First-principles data

F4In2Pb (I4/mmm) | DFT-HSE06 | computed bandgap energy 1.76 eV
C6GeSi5 (P-4m2) | DFT-PBEsol | elastic constant C33 374.9 GPa | elastic constant C44 233.0 GPa | Poisson's ratio (Voigt–Reuss–Hill average) 0.173 | Vickers hardness (empirical model) 27.22 GPa | speed of sound (longitudinal, polycrystalline) 11.06 km/s | polycrystalline shear wave velocity 6.958 km/s
MoN3TiV (P3m1) | DFT (LDA) | formation enthalpy -1.40 eV atom⁻¹
AlAsGa2N2 (Imm2) | DFT-PBEsol | average DOS within approximately ±0.2 eV of the Fermi level 0.126 states/eV per atom